- initially clean Si(100)-p(2×2) (asymmetric dimers) with 16.9 F/nm² added, recoil ejection of F from the surface, individual trajectory of fluorine recoiling perpendicularly outward from the very top of the slab, initial kinetic energy 4.419 eV, 1 F–Si bond to the surface, 0 K, 1.18 nm² cell: r²SCAN molecular dynamics (remark: may be off, as the trajectory didn't conserve energy well) angle of its flight from the normal (as the F3Si comes clear) 28 degrees, kinetic energy of its lateral motion (as the F3Si comes clear) 0.09 eV, kinetic energy of its rotation and vibration (as the F3Si comes clear) 0.74 eV, kinetic energy of the slab (as the F3Si comes clear) 0.37 eV, largest displacement in the slab (as the F3Si comes clear) 0.99 Å